Relaxed structures from a DFT study of these cases:
- tetrakis(ethylmethylamido)hafnium adsorbed on bare NiAl(110)
- the reaction Hf(NEtMe)4 → Hf(NEtMe)3* + NEtMe* (Hf(NEtMe)4 = tetrakis(ethylmethylamido)hafnium) on bare NiAl(110)
- the reaction Hf(NEtMe)4 → C12H31HfN4* + H* (by C-H scission; Hf(NEtMe)4 = tetrakis(ethylmethylamido)hafnium) on bare NiAl(110)

They can include metastable forms and reference structures, such as a clean host or a free molecule. Learned potentials proposed many of the starting structures, and made any amorphous part.

A slab (Al32C12H32HfN4Ni32), relaxed in r2SCAN+rVV10 with the first 32 atoms held:
113
Lattice="11.4299 0 0 -5.7149 8.0822 0 0 0 30" pbc="T T F"
Al 1.429 0 6
Al 4.286 0 6
Al 7.144 0 6
Al 10.001 0 6
Ni 0 2.021 6
Ni 2.858 2.021 6
Ni 5.715 2.021 6
Ni 8.572 2.021 6
Al -1.429 4.041 6
Al 1.429 4.041 6
Al 4.286 4.041 6
Al 7.144 4.041 6
Ni -2.858 6.062 6
Ni 0 6.062 6
Ni 2.858 6.062 6
Ni 5.715 6.062 6
Ni 0 0 8.021
Ni 2.858 0 8.021
Ni 5.715 0 8.021
Ni 8.572 0 8.021
Al -1.429 2.021 8.021
Al 1.429 2.021 8.021
Al 4.286 2.021 8.021
Al 7.144 2.021 8.021
Ni -2.858 4.041 8.021
Ni 0 4.041 8.021
Ni 2.858 4.041 8.021
Ni 5.715 4.041 8.021
Al -4.286 6.062 8.021
Al -1.429 6.062 8.021
Al 1.429 6.062 8.021
Al 4.286 6.062 8.021
Al 4.286 -0.001 10.032
Al 10 0.001 10.044
Ni 2.843 2.006 9.997
Ni 5.722 2.003 9.984
Ni 8.619 2.018 10.049
Al 1.429 4.041 10.008
Al 4.281 4.022 10.029
Al 7.143 4.041 9.994
Al -1.423 4.06 10.032
Ni -2.865 6.078 9.984
Ni 0.016 6.076 9.998
Ni 5.666 6.065 10.046
Al 1.403 0.003 10.051
Ni -0.041 2.021 10.053
Ni 2.9 6.063 10.051
Al 1.456 8.08 10.055
Ni 2.865 0 11.937
Ni 2.836 4.022 11.905
Ni 5.735 4.021 11.882
Ni 0.028 4.059 11.912
Ni 8.549 4.06 11.882
Ni -0.009 8.079 11.939
Ni 11.347 0.009 12.005
Al 7.139 1.999 12.041
Al -4.287 6.08 12.036
Ni 2.948 8.074 12.019
Al 1.423 1.997 12.084
Al 4.29 2.019 12.105
Al -1.432 6.062 12.102
Al 1.44 6.082 12.076
Al -1.448 2.079 12.466
Al 4.303 6.003 12.474
H -0.202 3.912 14.161
H 3.149 4.112 14.366
H 7.049 0.079 14.541
N -1.535 2.286 14.5
H 7.784 2.269 14.532
H 8.473 3.889 14.522
H 6.496 5.707 14.528
N 4.381 5.833 14.49
H -4.016 7.628 14.527
H 5.68 4.147 14.629
Hf 9.991 0.022 14.823
H 2.319 5.587 14.824
C 8.61 2.871 14.915
C -0.415 3.162 14.95
C 5.627 5.2 14.948
H 0.488 2.551 15.025
C 3.24 5.021 14.988
H 2.147 0.942 15.467
C -4.056 8.034 15.54
C 1.323 7.98 15.622
H 5.128 0.877 15.724
H 0.908 6.961 15.742
N 0.264 0.141 15.918
H 8.516 2.887 16.005
H 5.718 5.251 16.036
H -1.415 4.702 16.117
H -2.233 7.027 16.059
N 2.698 8.005 16.119
C -0.635 3.95 16.235
C 6.068 0.877 16.283
H 6.459 1.895 16.286
C 3.329 4.588 16.445
H 0.29 4.482 16.471
C -3.233 7.16 16.48
H 4.085 3.815 16.592
H -3.686 6.174 16.604
H 2.372 4.162 16.751
H -0.89 3.326 17.093
H 3.557 5.422 17.109
C 0.159 0.804 17.208
H 5.843 0.595 17.313
H 0.849 1.658 17.264
H 10.582 1.194 17.371
H -3.117 7.61 17.468
C 2.738 7.811 17.557
H 2.055 7.004 17.858
H 3.736 7.531 17.894
H 0.389 0.133 18.046
H 8.153 0.629 18.112

A slab (Al32C12H32HfN4Ni32), relaxed in r2SCAN+rVV10 with the first 32 atoms held:
113
Lattice="11.4299 0 0 -5.7149 8.0822 0 0 0 30" pbc="T T F"
Al 1.429 0 6
Al 4.286 0 6
Al 7.144 0 6
Al 10.001 0 6
Ni 0 2.021 6
Ni 2.858 2.021 6
Ni 5.715 2.021 6
Ni 8.572 2.021 6
Al -1.429 4.041 6
Al 1.429 4.041 6
Al 4.286 4.041 6
Al 7.144 4.041 6
Ni -2.858 6.062 6
Ni 0 6.062 6
Ni 2.858 6.062 6
Ni 5.715 6.062 6
Ni 0 0 8.021
Ni 2.858 0 8.021
Ni 5.715 0 8.021
Ni 8.572 0 8.021
Al -1.429 2.021 8.021
Al 1.429 2.021 8.021
Al 4.286 2.021 8.021
Al 7.144 2.021 8.021
Ni -2.858 4.041 8.021
Ni 0 4.041 8.021
Ni 2.858 4.041 8.021
Ni 5.715 4.041 8.021
Al -4.286 6.062 8.021
Al -1.429 6.062 8.021
Al 1.429 6.062 8.021
Al 4.286 6.062 8.021
Al 4.282 0.003 10.029
Al 7.144 0 10.03
Al 10.014 0.006 10.048
Ni 2.819 2.017 10.05
Ni 5.71 2.019 9.989
Ni 8.597 2.015 10.021
Al -1.427 4.035 10.026
Al 1.428 4.044 10.037
Al 4.286 4.036 10.022
Al 7.144 4.037 10.031
Ni -2.855 6.06 9.999
Ni -0.004 6.061 9.994
Ni 2.867 6.066 9.999
Ni 5.708 6.067 10.012
Ni 0.023 2.02 10.055
Al -4.296 8.081 10.051
Ni -2.848 4.034 11.931
Ni -0.008 4.019 11.924
Ni 2.865 4.038 11.917
Ni 5.705 4.049 11.933
Ni -2.86 8.078 11.936
Ni -0.005 8.076 11.931
Ni 2.853 8.073 11.931
Ni 0.01 0.008 12.002
Al 4.305 2.023 12.081
Al 7.129 2.023 12.073
Al -1.421 6.051 12.1
Al 1.425 6.058 12.084
Al 4.283 6.064 12.127
Al 7.144 6.059 12.082
Al 9.995 2.001 12.185
Al 1.451 1.994 12.521
H 0.177 3.83 14.422
H -2.516 8.046 14.381
H 7.545 1.109 14.583
N 1.487 2.159 14.567
H 1.869 4.244 14.567
H 3.572 2.467 14.71
H 8.162 3.438 14.706
H -4.118 6.35 14.733
C 1.108 3.543 14.922
H 6.071 5.113 14.862
H 2.922 7.971 15.15
C 2.786 1.909 15.243
H -1.659 3.906 15.233
Hf -0.185 0.93 15.342
N 9.4 1.829 15.265
C 3.164 0.451 15.361
C 8.28 0.9 15.378
C 8.962 3.201 15.425
H 3.053 5.881 15.359
C 6.523 5.969 15.384
N 5.566 7.003 15.7
H 4.16 0.362 15.802
H 4.139 4.597 15.871
H 1.012 3.654 16.006
H -3.247 7.987 16.001
H 2.724 2.346 16.249
C 3.627 5.501 16.206
H 7.006 5.584 16.299
H 8.575 3.395 16.434
C 7.561 0.914 16.725
C 4.609 6.55 16.703
H 6.871 0.069 16.782
H 6.977 1.827 16.858
H 2.929 5.217 16.999
H 4.054 7.416 17.081
N 0.233 1.39 17.303
H -0.7 3.279 17.256
H 8.267 0.841 17.556
H 5.159 6.152 17.572
H -4.438 7.718 17.693
C -0.21 2.607 17.959
C 1.026 0.566 18.207
H 1.984 1.07 18.43
H 0.636 3.154 18.408
H -0.931 2.41 18.763
H 5.069 7.881 19.362
C 0.347 0.22 19.532
H -4.771 7.563 20.069
H 0.241 1.09 20.181

A slab (Al32C12H32HfN4Ni32), relaxed in r2SCAN+rVV10 with the first 32 atoms held:
113
Lattice="11.4299 0 0 -5.7149 8.0822 0 0 0 30" pbc="T T F"
Al 1.429 0 6
Al 4.286 0 6
Al 7.144 0 6
Al 10.001 0 6
Ni 0 2.021 6
Ni 2.858 2.021 6
Ni 5.715 2.021 6
Ni 8.572 2.021 6
Al -1.429 4.041 6
Al 1.429 4.041 6
Al 4.286 4.041 6
Al 7.144 4.041 6
Ni -2.858 6.062 6
Ni 0 6.062 6
Ni 2.858 6.062 6
Ni 5.715 6.062 6
Ni 0 0 8.021
Ni 2.858 0 8.021
Ni 5.715 0 8.021
Ni 8.572 0 8.021
Al -1.429 2.021 8.021
Al 1.429 2.021 8.021
Al 4.286 2.021 8.021
Al 7.144 2.021 8.021
Ni -2.858 4.041 8.021
Ni 0 4.041 8.021
Ni 2.858 4.041 8.021
Ni 5.715 4.041 8.021
Al -4.286 6.062 8.021
Al -1.429 6.062 8.021
Al 1.429 6.062 8.021
Al 4.286 6.062 8.021
Al 4.268 0.003 10.047
Al 10.022 0.009 10.038
Ni 0.036 2.032 10.043
Ni 2.824 2.022 10.041
Ni 5.703 2.011 10.007
Ni 8.587 2.018 9.985
Al -1.44 4.045 10.01
Al 1.437 4.05 10.037
Al 4.288 4.023 10.022
Al 7.144 4.039 10.025
Ni -2.877 6.072 10
Ni -0.009 6.066 9.99
Ni 2.919 6.05 10.038
Ni 5.685 6.055 10.044
Al -4.301 8.081 10.036
Al 1.444 8.071 10.02
Ni -2.852 4.044 11.929
Ni 5.702 4.034 11.917
Ni -0.042 4.054 11.892
Ni 0.023 8.066 11.918
Ni 2.899 8.054 11.922
Ni 0.011 0.01 11.968
Ni 2.786 0.038 11.959
Al 7.168 2.006 12.043
Ni 2.893 4.01 11.956
Al 1.436 6.044 12.026
Al 4.304 1.994 12.126
Al 9.992 2.015 12.09
Al -1.452 6.087 12.087
Al 7.141 6.056 12.09
Al 4.256 5.999 12.514
Al 1.419 2.086 12.58
H -0.204 3.974 14.359
H 5.703 0.288 14.499
H 6.975 2.331 14.624
N 1.451 2.616 14.576
H 1.327 4.745 14.573
H 6.229 5.663 14.602
N 4.124 5.791 14.564
H 3.334 7.766 14.62
H 2.121 6.516 14.747
H -2.478 8.011 14.664
Hf 3.474 3.567 14.778
H 6.142 3.847 14.79
H 5.59 7.254 14.848
H 10.381 1.397 14.868
C 0.747 3.868 14.9
N 4.903 2.138 15.027
H 1.327 0.609 15.137
C 5.437 6.207 15.128
C 3.135 6.778 15.053
C 6.173 2.83 15.188
C 5.119 0.728 15.332
C 1.009 1.571 15.537
C -1.845 7.996 15.556
H -1.573 6.953 15.738
C -0.491 1.536 15.797
H 0.57 3.951 15.971
H 3.154 6.865 16.141
H 5.767 0.667 16.222
H 6.478 2.863 16.245
H -0.857 2.439 16.283
H 3.302 0.279 16.413
H 10.71 0.697 16.455
H 1.531 1.729 16.488
C 5.64 6.037 16.627
N 3.206 3.766 16.843
H 1.874 5.412 16.842
H 5.622 4.99 16.924
H 6.616 6.452 16.896
H 4.887 6.56 17.218
H 4.646 2.339 17.336
C 2.363 4.731 17.533
C 3.966 3.018 17.846
H 1.57 4.249 18.121
H 2.956 5.339 18.235
H 2.497 1.485 18.341
H 4.589 3.723 18.425
C 3.142 2.207 18.847
H 3.816 1.651 19.503
H 2.516 2.836 19.48

A slab (Al32C12H32HfN4Ni32), relaxed in r2SCAN+rVV10 with the first 32 atoms held:
113
Lattice="11.4299 0 0 -5.7149 8.0822 0 0 0 30" pbc="T T F"
Al 1.429 0 6
Al 4.286 0 6
Al 7.144 0 6
Al 10.001 0 6
Ni 0 2.021 6
Ni 2.858 2.021 6
Ni 5.715 2.021 6
Ni 8.572 2.021 6
Al -1.429 4.041 6
Al 1.429 4.041 6
Al 4.286 4.041 6
Al 7.144 4.041 6
Ni -2.858 6.062 6
Ni 0 6.062 6
Ni 2.858 6.062 6
Ni 5.715 6.062 6
Ni 0 0 8.021
Ni 2.858 0 8.021
Ni 5.715 0 8.021
Ni 8.572 0 8.021
Al -1.429 2.021 8.021
Al 1.429 2.021 8.021
Al 4.286 2.021 8.021
Al 7.144 2.021 8.021
Ni -2.858 4.041 8.021
Ni 0 4.041 8.021
Ni 2.858 4.041 8.021
Ni 5.715 4.041 8.021
Al -4.286 6.062 8.021
Al -1.429 6.062 8.021
Al 1.429 6.062 8.021
Al 4.286 6.062 8.021
Al 1.432 0.015 10.026
Al 10.013 0 10.029
Ni 0.012 2.026 10.002
Ni 8.559 2.022 9.981
Al 1.444 4.04 10.03
Al 4.305 4.044 10.038
Al 7.123 4.03 10.032
Al -1.443 4.052 10.02
Ni -2.921 6.069 10.044
Ni 0.003 6.06 9.989
Ni 2.881 6.058 9.99
Ni 5.75 6.066 10.035
Al 1.43 8.081 10.02
Ni 2.896 2.016 10.055
Ni 5.677 2.008 10.051
Al -1.447 8.073 10.051
Ni 8.577 0.001 11.91
Ni 2.904 4.01 11.931
Ni -0.009 4.056 11.913
Ni 8.531 4.073 11.918
Ni -5.677 8.075 11.938
Ni 0.012 8.08 11.917
Ni 2.796 0 12
Al 9.979 2.042 12.034
Ni 5.718 4.037 11.97
Al -1.434 6.079 12.03
Al 1.412 2.042 12.102
Al 7.158 2.04 12.088
Al 1.458 6.037 12.065
Al 4.296 6.062 12.09
Al 4.272 1.942 12.541
Al -4.289 6.08 12.613
H 6.547 0.108 14.091
H 10.574 0.548 14.367
H -1.85 6.053 14.527
N 4.102 1.73 14.592
H -1.143 2.273 14.556
H -2.718 4.531 14.603
N -3.976 6.257 14.642
H 2.752 3.379 14.668
H 4.593 6.427 14.734
H 4.443 3.815 14.757
Hf 2.263 0.377 14.879
H 0.945 4.318 14.937
C 6.022 0.103 15.049
C -0.709 1.387 15.047
C -2.719 5.563 14.982
H -0.39 7.348 15.012
H 6.08 2.231 15.112
C 3.712 3.071 15.084
H 6.315 4.57 15.144
C 5.357 1.43 15.332
N 0.689 1.586 15.362
C 6.451 5.593 15.522
H -0.652 4.098 15.632
C 5.113 6.275 15.683
H 1.05 7.97 15.823
C 0.414 4.046 15.852
H 10.13 1.206 15.96
H -2.573 5.548 16.065
H 3.67 3.084 16.181
H 5.222 7.242 16.172
H 4.473 5.656 16.314
H 5.126 1.511 16.401
C 0.811 2.661 16.354
H 6.897 5.498 16.52
H 0.632 4.793 16.62
H 1.83 2.679 16.732
H -1.073 7.21 16.762
N 2.714 0 16.885
H 0.172 2.411 17.216
H 0.738 0.397 17.454
C -1.81 7.511 17.499
C 1.663 0.048 17.908
H -2.066 6.615 18.087
H 4.399 0.128 18.186
H -4.251 7.105 18.266
H 2.298 1.919 18.814
C 1.987 0.919 19.122
H 2.78 0.491 19.735
H 1.101 1.017 19.753

A slab (Al32C12H32HfN4Ni32), relaxed in r2SCAN+rVV10 with the first 32 atoms held:
113
Lattice="11.4299 0 0 -5.7149 8.0822 0 0 0 30" pbc="T T F"
Al 1.429 0 6
Al 4.286 0 6
Al 7.144 0 6
Al 10.001 0 6
Ni 0 2.021 6
Ni 2.858 2.021 6
Ni 5.715 2.021 6
Ni 8.572 2.021 6
Al -1.429 4.041 6
Al 1.429 4.041 6
Al 4.286 4.041 6
Al 7.144 4.041 6
Ni -2.858 6.062 6
Ni 0 6.062 6
Ni 2.858 6.062 6
Ni 5.715 6.062 6
Ni 0 0 8.021
Ni 2.858 0 8.021
Ni 5.715 0 8.021
Ni 8.572 0 8.021
Al -1.429 2.021 8.021
Al 1.429 2.021 8.021
Al 4.286 2.021 8.021
Al 7.144 2.021 8.021
Ni -2.858 4.041 8.021
Ni 0 4.041 8.021
Ni 2.858 4.041 8.021
Ni 5.715 4.041 8.021
Al -4.286 6.062 8.021
Al -1.429 6.062 8.021
Al 1.429 6.062 8.021
Al 4.286 6.062 8.021
Al 4.289 -0.001 10.034
Al 9.991 0.002 10.048
Ni 0.003 2.024 9.999
Ni 2.855 2.02 9.997
Ni 5.723 2.015 10.003
Ni 8.563 2.017 10.008
Al -1.429 4.043 10.032
Al 1.432 4.045 10.031
Al 4.287 4.038 10.039
Al 7.141 4.047 10.024
Ni -2.857 6.062 9.99
Ni 0.02 6.064 10.018
Ni 2.878 6.061 10.046
Al -4.288 8.079 10.026
Al 1.436 8.076 10.042
Ni 5.673 6.066 10.053
Ni 0.001 0.002 11.929
Ni 2.854 0.004 11.932
Ni 5.715 0.01 11.939
Ni 0.002 4.039 11.934
Ni 5.722 4.047 11.928
Ni 8.563 4.034 11.933
Ni 2.86 4.052 11.929
Ni 2.857 8.08 11.981
Al 1.438 2.022 12.107
Al 4.28 2.027 12.097
Al 7.144 2.022 12.129
Al 9.999 2.019 12.084
Al -4.266 6.06 12.068
Al -1.438 6.061 12.085
Al 1.427 6.073 12.158
Al 4.273 6.071 12.502
H 5.649 7.738 14.231
H 0.274 4.176 14.492
N 4.395 6.063 14.525
H -1.141 5.994 14.584
H 3.831 4.043 14.667
H 5.557 4.288 14.687
H 5.452 0.351 14.802
H 10.101 1.541 14.766
H 7.228 5.875 14.899
H 8.931 2.83 14.988
H 1.897 4.235 15.147
C 4.612 4.701 15.051
C 5.397 7.045 15.05
H 3.807 0.028 15.314
C 0.878 4.59 15.318
N 0.797 6.042 15.34
Hf 2.607 7.029 15.409
C 9.366 1.942 15.468
C -0.601 6.411 15.458
C -0.862 7.896 15.544
C 6.683 6.482 15.629
H 6.001 2.331 15.748
N 8.378 0.943 15.81
H 4.942 7.674 15.835
H -4.103 7.319 15.908
H 4.599 4.683 16.144
H 0.508 4.155 16.26
H -1.047 5.893 16.325
H -1.518 2.282 16.366
H 7.219 3.447 16.363
H 5.074 0.21 16.535
H 6.507 5.876 16.517
C 6.637 2.556 16.604
C 7.544 1.379 16.926
H 6.945 0.528 17.271
H 2.465 4.484 17.272
N 3.124 6.48 17.317
H 5.998 2.796 17.459
H 9.94 0.143 17.753
H 8.192 1.649 17.777
C 2.643 5.283 17.996
H 0.563 5.834 18.123
C 3.944 7.277 18.212
H 4.87 6.747 18.483
H 3.432 4.905 18.664
C 1.365 5.519 18.795
H 3.423 7.513 19.151
H 1.048 4.609 19.311
H 1.503 6.3 19.545

A slab (Al32C12H32HfN4Ni32), relaxed in r2SCAN+rVV10 with the first 32 atoms held:
113
Lattice="11.4299 0 0 -5.7149 8.0822 0 0 0 30" pbc="T T F"
Al 1.429 0 6
Al 4.286 0 6
Al 7.144 0 6
Al 10.001 0 6
Ni 0 2.021 6
Ni 2.858 2.021 6
Ni 5.715 2.021 6
Ni 8.572 2.021 6
Al -1.429 4.041 6
Al 1.429 4.041 6
Al 4.286 4.041 6
Al 7.144 4.041 6
Ni -2.858 6.062 6
Ni 0 6.062 6
Ni 2.858 6.062 6
Ni 5.715 6.062 6
Ni 0 0 8.021
Ni 2.858 0 8.021
Ni 5.715 0 8.021
Ni 8.572 0 8.021
Al -1.429 2.021 8.021
Al 1.429 2.021 8.021
Al 4.286 2.021 8.021
Al 7.144 2.021 8.021
Ni -2.858 4.041 8.021
Ni 0 4.041 8.021
Ni 2.858 4.041 8.021
Ni 5.715 4.041 8.021
Al -4.286 6.062 8.021
Al -1.429 6.062 8.021
Al 1.429 6.062 8.021
Al 4.286 6.062 8.021
Al 10.002 0.003 10.033
Ni 0.001 2.024 9.997
Ni 2.852 2.018 10.001
Ni 5.722 2.022 10.003
Ni 8.572 2.026 9.996
Al -1.431 4.048 10.038
Al 1.436 4.047 10.037
Al 4.293 4.04 10.041
Al 7.133 4.05 10.045
Ni -2.881 6.062 10.02
Ni 0.009 6.062 10.001
Ni 2.894 6.059 10.038
Ni 5.691 6.064 10.035
Al -4.295 8.077 10.037
Al -1.43 8.077 10.035
Al 1.436 8.075 10.027
Ni 2.848 0.001 11.938
Ni 5.729 0.002 11.935
Ni 0.008 4.043 11.94
Ni 2.888 4.049 11.944
Ni 8.563 4.043 11.945
Ni 2.875 8.064 11.928
Ni 5.688 8.062 11.939
Ni 5.688 4.051 11.973
Al -1.426 2.027 12.093
Al 1.415 2.019 12.091
Al 4.286 2.008 12.076
Al 7.156 2.014 12.079
Al -1.423 6.063 12.095
Al 1.428 6.06 12.098
Al 7.128 6.058 12.159
Al 4.291 6.044 12.655
H 3.053 3.644 14.376
H 5.774 2.896 14.481
H 10.541 0.157 14.553
H 2.419 0.265 14.576
N 4.172 6.218 14.726
H -1.816 6.572 14.711
H 3.088 8.054 14.659
H 2.075 5.916 14.76
H -2.526 4.141 14.924
C 4.04 7.663 15.044
H 5.363 0.585 15.052
H 7.264 2.183 15.067
C 2.961 5.585 15.326
C 6.256 2.509 15.39
C 2.993 4.075 15.38
H 0.894 0.254 15.455
C -3.784 7.992 15.498
H -0.941 4.505 15.594
C -2.284 6.17 15.629
N -3.69 6.546 15.611
C -2.012 4.685 15.721
H 2.077 3.703 15.847
C 5.484 1.291 15.879
Hf 6 5.54 15.878
H 3.841 3.698 15.96
H 4.07 7.826 16.13
H 4.49 1.567 16.237
N 6.376 3.604 16.336
H 2.836 5.991 16.338
H 2.416 0.404 16.353
H -1.784 6.698 16.458
H 6.007 0.774 16.686
H -2.32 4.277 16.683
H 7.837 2.57 17.454
C 6.939 3.187 17.608
N 5.43 6.192 17.715
H -5.032 8.056 17.698
H 4.227 4.506 17.965
H 6.232 2.593 18.203
H 7.228 4.055 18.201
C 5.798 7.436 18.362
C 4.449 5.44 18.492
H 3.502 6.005 18.539
H 4.905 8.016 18.643
H -5.046 7.277 19.275
H 5.835 4.593 19.937
C 4.874 5.108 19.921
H 4.13 4.458 20.385
H 4.956 6.004 20.537

A slab (Al32C12H32HfN4Ni32), relaxed in r2SCAN+rVV10 with the first 32 atoms held:
113
Lattice="11.4299 0 0 -5.7149 8.0822 0 0 0 30" pbc="T T F"
Al 1.429 0 6
Al 4.286 0 6
Al 7.144 0 6
Al 10.001 0 6
Ni 0 2.021 6
Ni 2.858 2.021 6
Ni 5.715 2.021 6
Ni 8.572 2.021 6
Al -1.429 4.041 6
Al 1.429 4.041 6
Al 4.286 4.041 6
Al 7.144 4.041 6
Ni -2.858 6.062 6
Ni 0 6.062 6
Ni 2.858 6.062 6
Ni 5.715 6.062 6
Ni 0 0 8.021
Ni 2.858 0 8.021
Ni 5.715 0 8.021
Ni 8.572 0 8.021
Al -1.429 2.021 8.021
Al 1.429 2.021 8.021
Al 4.286 2.021 8.021
Al 7.144 2.021 8.021
Ni -2.858 4.041 8.021
Ni 0 4.041 8.021
Ni 2.858 4.041 8.021
Ni 5.715 4.041 8.021
Al -4.286 6.062 8.021
Al -1.429 6.062 8.021
Al 1.429 6.062 8.021
Al 4.286 6.062 8.021
Al 1.412 -0.001 10.034
Al 4.295 0.006 10.029
Al 9.993 0.01 10.043
Ni -0.024 2.003 10.029
Ni 2.836 2.019 9.998
Ni 5.733 2.04 10.034
Ni 8.595 2.03 10.023
Al 1.409 4.044 9.983
Al -1.421 4.054 10.018
Ni -2.844 6.071 9.98
Ni 0.017 6.083 9.995
Al 7.171 0.009 10.057
Al 4.294 4.035 10.06
Al 7.118 4.05 10.063
Ni 2.895 6.057 10.072
Ni 5.658 6.074 10.074
Ni 5.73 0.004 11.948
Ni 2.729 3.999 11.876
Ni -2.817 4.068 11.91
Ni 0.021 4.074 11.905
Ni -2.858 8.075 11.935
Ni 8.65 0.008 12.022
Al 4.265 1.958 12.043
Al -4.239 6.078 11.981
Ni 5.663 8.08 12.034
Al 1.397 1.982 12.087
Al 7.173 2.018 12.094
Ni 5.652 3.954 12.084
Al -1.41 6.076 12.11
Al 1.427 6.09 12.094
Al -1.413 2.086 12.207
Al 4.319 6.058 12.314
N 4.939 4.857 13.764
H 3.02 3.98 13.893
H 6.74 5.869 14.264
H -0.155 4.107 14.381
H -3.301 7.565 14.37
H 7.82 0.009 14.506
C 3.848 4.265 14.569
Hf 10.726 0.353 14.674
H -2.601 3.851 14.747
C 6.022 5.167 14.697
H 4.659 2.263 14.816
N -1.146 2.345 14.948
H 8.185 2.223 14.961
H 0.885 2.824 14.97
H 6.585 4.272 14.972
C -0.073 3.322 15.155
H 3.449 5.057 15.215
H 1.827 6.535 15.228
C 8.982 2.898 15.276
C 4.22 3.066 15.419
C -3.342 7.848 15.427
H 3.034 0.64 15.515
C 2.192 7.553 15.459
H 5.629 5.629 15.611
N 1.009 0.155 15.744
H -1.794 6.434 15.843
N 3.6 7.508 15.836
H 3.318 2.679 15.897
H 5.975 0.22 16.026
H 4.929 3.32 16.21
H -3.401 5.842 16.284
C -2.756 6.723 16.272
H 8.871 3.077 16.354
C 6.962 0.098 16.48
C -0.045 3.989 16.527
H 0.839 4.63 16.587
H -0.917 4.622 16.691
H 7.316 1.081 16.801
C 0.89 0.653 17.106
C 3.8 6.875 17.127
H 3.291 5.9 17.179
H -0.12 1.029 17.298
H 1.594 1.478 17.294
H 0.007 3.263 17.339
H 4.86 6.701 17.314
H -2.576 7.028 17.306
H 1.127 7.555 17.367
H -4.629 7.955 17.854
H 3.412 7.482 17.955

A slab (Al32C12H32HfN4Ni32), relaxed in r2SCAN+rVV10 with the first 32 atoms held:
113
Lattice="11.4299 0 0 -5.7149 8.0822 0 0 0 30" pbc="T T F"
Al 1.429 0 6
Al 4.286 0 6
Al 7.144 0 6
Al 10.001 0 6
Ni 0 2.021 6
Ni 2.858 2.021 6
Ni 5.715 2.021 6
Ni 8.572 2.021 6
Al -1.429 4.041 6
Al 1.429 4.041 6
Al 4.286 4.041 6
Al 7.144 4.041 6
Ni -2.858 6.062 6
Ni 0 6.062 6
Ni 2.858 6.062 6
Ni 5.715 6.062 6
Ni 0 0 8.021
Ni 2.858 0 8.021
Ni 5.715 0 8.021
Ni 8.572 0 8.021
Al -1.429 2.021 8.021
Al 1.429 2.021 8.021
Al 4.286 2.021 8.021
Al 7.144 2.021 8.021
Ni -2.858 4.041 8.021
Ni 0 4.041 8.021
Ni 2.858 4.041 8.021
Ni 5.715 4.041 8.021
Al -4.286 6.062 8.021
Al -1.429 6.062 8.021
Al 1.429 6.062 8.021
Al 4.286 6.062 8.021
Al 9.992 0.005 10.045
Ni 0.001 2.02 10.019
Ni 2.84 2.012 10.014
Ni 5.722 2.01 10.005
Ni 8.58 2.019 10.015
Al 1.433 4.045 9.981
Al 4.277 4.026 10.048
Al 7.137 4.048 10.019
Al -1.42 4.053 10.039
Ni -2.861 6.07 9.997
Ni 0.024 6.059 10.016
Al -1.424 8.08 10.032
Al 7.168 0.005 10.056
Ni 2.899 6.058 10.072
Ni 5.66 6.068 10.058
Al -4.308 8.065 10.053
Ni 5.707 0.012 11.948
Ni 2.781 4.02 11.943
Ni 5.714 4.023 11.92
Ni -2.871 4.06 11.917
Ni -2.837 8.07 11.943
Ni 0.079 4.059 11.956
Ni 5.622 8.074 12.02
Ni 8.656 0.026 12.072
Al 1.415 1.931 12.073
Al 4.283 2.021 12.111
Al 7.153 2.019 12.102
Al -1.429 2.069 12.094
Al -4.291 6.066 12.06
Al -1.426 6.06 12.094
Al 1.446 6.139 12.053
Al 4.28 5.991 12.5
H 1.414 3.723 12.891
H -4.412 7.544 14.523
H 8.197 3.894 14.565
H 3.065 4.188 14.583
H 6.354 5.656 14.648
N 4.251 5.934 14.571
H 0.908 7.485 14.566
Hf 9.752 0.096 14.731
H 2.18 5.698 14.719
H 0.215 2.639 14.936
H 5.413 4.183 14.851
H -1.448 5.183 15.027
H 5.802 1.641 15.084
N 9.642 2.466 15.112
C -0.714 3.171 15.127
C 3.076 5.179 15.065
C 5.446 5.255 15.094
H 0.311 5.027 15.152
H 1.927 0.903 15.254
H 7.585 2.467 15.421
C 8.399 3.181 15.378
C -0.637 4.609 15.475
C -4.357 8.062 15.482
C 0.978 7.809 15.609
H 4.666 0.442 15.66
C 5.67 0.841 15.816
N 8.081 0.062 15.911
N 0.009 0.339 15.909
H -2.632 6.888 15.992
H 5.521 5.375 16.178
H 0.689 6.955 16.243
H 8.452 3.733 16.322
C -3.545 7.24 16.479
H -0.714 4.721 16.566
C 3.007 4.992 16.576
H 5.715 1.265 16.822
H 2.016 4.618 16.848
H -4.104 6.371 16.828
H 3.735 4.26 16.928
C 0.089 1.102 17.143
H 0.892 1.856 17.085
H 3.171 5.931 17.105
C 8.23 0.36 17.329
H -3.246 7.827 17.35
H -0.835 1.637 17.354
H 7.963 1.396 17.586
H 9.25 0.186 17.671
H 1.868 7.784 17.926
H 0.311 0.468 18.011
